Calculated properties

Ga₂In₄PtLa (P4/mmm)
functional: LAK
theoretical energy gap: 0.00 eV

La2Pt (Pnma)
functional: vdW-DF2
theoretical energy gap: 0.00 eV

SnLi₂MgS₄ (P-42m)
functional: GW (G0W0@r2SCAN)
theoretical energy gap: 3.76 eV

Pt₂VTiSe₈ (P2/m)
functional: rVV10
theoretical energy gap: 0.00 eV

Ag₆SrAs₂ (P4/mmm)
functional: vdW-DF2
theoretical energy gap: 0.00 eV

C₁₈H₈N₄O₂ (C2/m), at 1 GPa
functional: rVV10
theoretical energy gap: 1.32 eV

InAl6Sb7 (R3), on the lattice of InGa6Sb7
functional: SCAN+rVV10
theoretical energy gap: 1.32 eV

AlGaY₄N₆ (C2/m)
functional: hybrid DFT (HSE06)
theoretical energy gap: 1.90 eV